| Formula | Symmetry | System | Method | Remark | Result |
|---|---|---|---|---|---|
| orthorhombic Cd6HgSe3Te4 | Imm2 | S(Te) defect (site 1 of 4), 1 of 8 replaced | DFT (PBEsol) | - | computed gap between filled and empty levels 0.155 eV |
| triclinic Ga6P2AsSb3 | P1 | V(Ga)^× defect (site 6 of 6), 24 atoms per supercell | WC | - | computed gap between filled and empty levels 0.000 eV |
| rhombohedral Sc2TiVO6 | R3 | Vac(Sc)^× defect (site 2 of 2), 40 atoms per supercell | revM06 | not the ground state | computed gap between filled and empty levels 1.849 eV; net spin moment of the cell 9 μB; largest spin moment on one atom 2.472 μB |
| SC16 GaAs | - | Sc(Ga) defect, 1 of 16 replaced | DFT (PBEsol) | - | computed gap between filled and empty levels 0.069 eV |
| trigonal Mg3Cd3S2Se4 | P3m1 | As(S) defect (next to 4 Mg), 1 of 8 replaced | HSE06 hybrid DFT | - | computed gap between filled and empty levels 0.970 eV; net spin moment of the cell 1 μB; largest spin moment on one atom 0.426 μB |
| trigonal HgZn3S3Te | P3m1 | - | GAM | - | computed gap between filled and empty levels 0.055 eV |
| monoclinic Ga2Al4As5Sb | Cm | Si(As) defect (site 2 of 5), 1 of 15 replaced | HSE06 hybrid DFT | - | computed gap between filled and empty levels 0.000 eV |
| orthorhombic Pb6Sn2S7Se | Pmmm | - | DFT (PBEsol) | - | computed gap between filled and empty levels 0.000 eV |
| rhombohedral In2GaAlAs4 | R3m | Al(In)^× defect (site 1 of 2), 32 atoms per supercell | PBEsol+D3(BJ) | - | computed gap between filled and empty levels 0.054 eV |
| orthorhombic SrGaP | Pnma | Te(P) defect, 1 of 8 replaced | r2SCAN meta-GGA | - | computed gap between filled and empty levels 0.000 eV |
| triclinic Cs2Se2O5 | P1 | Sb(Se) defect (6-fold site), 1 of 6 replaced | r2SCAN50 | - | computed gap between filled and empty levels 5.190 eV; net spin moment of the cell 1 μB; largest spin moment on one atom 0.370 μB |
| In7AlSb8 | Amm2 | neutral In interstitial, 32-atom cell | vdW-DF2 | - | computed gap between filled and empty levels 0.000 eV |